Computed values

ZrN in Fm-3m, dissolved Ti, rich limits set by the pure elements or spontaneous vacancies, ignoring other compounds
functional: PBEsol on r2SCAN geometries
remark: the same calculation in r2SCAN missed its lab check
equilibrium E_a for Zr-vacancy-assisted diffusion from the ground-state site, Zr-rich: 7.01 eV
N-rich equilibrium activation enthalpy of diffusion via V_Zr, with its most stable site as the zero of energy: 4.03 eV

the reaction SiF* → F* + Si* on Si-terminated hexagonal MoSi2(10-11)
functional: rev-vdW-DF2
remark: not checked against measurements
ΔE_rxn (species adsorbed separately): 0.10 eV

Sn(OH)3-NHSn(OH)3 + H3O⁺ acid hydrolysis reaction (aq, Sn–N cleavage, cluster model of oxidized Sn nitride surface), 3 additional explicit water molecules, 1 M etchant, hydrolysis
functional: ωB97M-V/SMD//B3LYP-D4
remark: this method missed its lab check; includes the metal's uptake of water; the metal may hold too few waters; forms with a further bridge, which can be much lower, were left out
electronic complexation energy (reactant complex minus separated reactants): -199.0 kJ/mol
electronic energy ΔE of the product complex referenced to the free reactants: -197.4 kJ/mol

4H-SiC in P63mc, Mo on C's site, on the 2b site with 4 Si neighbours at a mean 1.88 Å
functional: DD-RSH-CAM
remark: less sure for a partly filled d or f shell
(3+/2+) defect level above the top of the valence band: 0.57 eV
(3+/2+) defect level below the bottom of the conduction band: 2.76 eV
(2+/+) defect level above the top of the valence band: 1.37 eV
(2+/+) defect level below the bottom of the conduction band: 1.96 eV
(+/0) defect level above the top of the valence band: 1.84 eV
(+/0) defect level below the bottom of the conduction band: 1.50 eV

B absorbed interstitially just under the Si-terminated CoSi2(111) surface, B areal density 2.0 nm⁻², energetically preferred site in the top 2.58 Å of the solid
functional: BEEF-vdW on rescaled rev-vdW-DF2 geometries
remark: the same calculation in rev-vdW-DF2 missed its lab check on pure metals; the thin clean slab is slightly more stable with its upper planes slid; metastable, as a structure with a displaced host atom lies over 1 eV lower
energy change on absorbing one boron atom from BH3 gas, leaving 3/2 H2 in the gas phase (negative if energy is released): 1.03 eV
ΔE relative to on-surface B: 0.98 eV

a-SiO2 terminated by OH at an areal density of 4.1 nm⁻², band of the Si-O stretch of OH bonded to Si (mixed with the motion of the slab's own bonds; the lower in wavenumber of 2 such; one mode per cell) at the reacting site before the step O-H* + SiCl4 → O-SiCl3* + HCl, 1.5 nm² per periodic cell
functional: r2SCAN+rVV10
remark: one small patch, and a learned potential made the glass; less sure, as it couples to atoms that were held
contribution of the assigned motion to the band: 60 %

indium-doped wurtzite GaN (16.7% of cation sites), (0001) film, 0% biaxial strain, one Ga40In8N48 SQS
functional: r2SCAN
remark: the same calculation in r2SCAN+rVV10 missed its lab check
optical dielectric constant normal to the c-axis: 5.72
ε_zz^∞ (z ∥ c): 5.90

gadolinium-doped wurtzite GaN (33.3% of cation sites), relaxed lattice parameters and positions (zero stress), one Ga32Gd16N48 SQS, no configurational averaging
functional: HSE06
remark: not checked against measurements
lattice parameter a: 3.416 Å
c-axis length: 5.362 Å

clean (11-20) GaN, reaction AlCl3(g) → AlCl2* + Cl* (dissociative adsorption; AlCl2 goes to the N atom and Cl to the Ga atom) at two bonded surface atoms (bare Ga and bare N), A_cell = 1.14 nm²
functional: r2SCAN+rVV10
remark: charges from the smooth valence density
total Bader charge of the atoms that came from the gas (at the transition state): 0.23 e
total Bader charge of the atoms that came from the gas (with the products adsorbed): 0.30 e

the aqueous equilibrium [ZrCl3(OH)(H2O)2] ⇌ [ZrCl3(OH)2(H2O)]⁻ + H⁺
functional: r2SCAN-D4/SMD//B3LYP-D4 with 12 explicit outer waters
remark: the same calculation in ωB97M-V/SMD missed its lab check; the method's mean absolute error on like measurements is 2.6 log units
−log K_a at 25 °C: 2.7

an isolated pair of neutral Ni and Hf atoms, lowest electronic state found, relative to the separate atoms
functional: scalar-relativistic MP2
remark: not checked against measurements; less sure, as one determinant describes the pair poorly
interaction energy at a separation of 0.9 Å: 217.3 eV

Si0.5Ge0.5(100)-(2×1), with one H on each dimer atom, after adsorbing 4.9 HF per nm², reaction HF(g) → HF(surface, split or whole), 1.23 nm² cell
functional: r2SCAN+rVV10
remark: this method missed its lab check on metals; a rebuilt layer, which a real surface needn't reach; one random arrangement of the alloy
average reaction energy from zero to this coverage: -1.27 eV
avg. reaction energy, initial coverage 3.3 nm⁻², final coverage as stated: -1.16 eV

CeO2 in Fm-3m, cubic, CaF2 prototype, tensile axis ∥ [110], all other σ_ij = 0
functional: r2SCAN
remark: past the first instability in r2SCAN
true tensile stress σ at ε = 30%: 18.9 GPa
true tensile stress σ at ε = 32.5%: 18.8 GPa
true tensile stress σ at ε = 35%: 18.4 GPa

low-density a-InGaZnO4 (ρ = 5.53 g/cm³), In atom (bonded to 5 O; 3.88 Å from the defect) at an O vacancy holding one H (charge +1; as H on metal; the missing O was bonded to 3 Ga and 1 Zn; nearest metals Ga at 2.1 Å, Zn at 2.2 Å, Ga at 2.4 Å, Ga at 2.5 Å and Ga at 3.1 Å)
functional: r2SCAN
remark: such values missed their lab check, which had only other elements; a learned potential made the glass; the structure isn't a minimum in HSE06
¹¹⁵In quadrupole coupling C_Q (eQV_zz/h): 71 MHz
quadrupolar asymmetry parameter η_Q: 0.56

vacancy-compensated Ga-doped Hf0.5Zr0.5O2 (monoclinic, P21/c) with 12.5% Ga on cation sites and 3.12% vacancies on O sites, film constrained in plane to the (111) net of the polar phase, biaxially strained by 0%, own lowest-energy orientation, alloy modeled by one Hf14Zr14Ga4O62 SQS
functional: r2SCAN+rVV10
remark: the monoclinic phase is strongly distorted
effective number of nearest neighbors of O: 3.1
mean bond distance of O to its bonded neighbours: 2.096 Å

NiAl in Pm-3m, cubic, (3 -1 1) surface plane, unreconstructed, vicinal to Al-ended (100), third lowest-energy edge termination in PBEsol at midway chemical potentials, whose least coordinated atom is Al with 4 neighbours, with 1 more Al atom per period than the crystal and its terraces would have
functional: RPBE on rescaled PBEsol geometries
remark: not checked against measurements
surface energy γ (chemical potentials midway between the pure elements' limits): 2.40 J m-2